[RPBE//r2SCAN+rVV10] clean AlAs(110) surface, neutral P atom on As's site, A = 1.36 nm² per surface cell (remark: r2SCAN+rVV10 missed its lab check): surface segregation energy referenced to layer 6, negative if favored = 0.22 eV, segregation energy from the sixth atomic layer to the second atomic layer, negative if favourable = 0.00 eV, subsurface segregation energy from layer 6 to layer 3, negative if favored = 0.04 eV, E_seg(6→4), negative = favourable = 0.00 eV
[RPBE//r2SCAN+rVV10] Ge(110) surface with H termination, neutral Se atom on Ge's site, A = 1.36 nm² per surface cell (remark: r2SCAN+rVV10 missed its lab check; the dopant has lost some of that site's bonds): surface segregation energy referenced to layer 6, negative if favored = -0.82 eV, E_seg(6→1) with the top-site H removed as ½ H2, negative if favourable = -1.31 eV
[RPBE//r2SCAN+rVV10] clean GaSb(110) surface, neutral Se atom on Sb's site, A = 1.58 nm² per surface cell (remark: r2SCAN+rVV10 missed its lab check; may include the trapping of the dopant's carrier): surface segregation energy referenced to layer 6, negative if favored = -0.53 eV, segregation energy from the sixth atomic layer to the second atomic layer, negative if favourable = -0.19 eV, subsurface segregation energy from layer 6 to layer 3, negative if favored = 0.03 eV, E_seg(6→4), negative = favourable = -0.06 eV
[rev-vdW-DF2//r2SCAN+rVV10] clean (2×4)-reconstructed (001) surface of InP with mixed dimers, neutral B atom on In's site, A = 2.77 nm² per surface cell (remark: r2SCAN+rVV10 missed its lab check): surface segregation energy referenced to layer 6, negative if favored = 0.58 eV, segregation energy from the sixth atomic layer to the second atomic layer (a fourfold site next to two cations) (negative if favourable) = 0.23 eV, segregation energy from the sixth atomic layer to the second atomic layer (a threefold site next to one cation) (negative if favourable) = 0.05 eV, E_seg(6→4), negative = favourable = -0.28 eV